HSE06 gives NaCdInS3 [Cm, No. 8] a mean Na–neighbor distance (4 nearest neighbors) of 2.732 Å.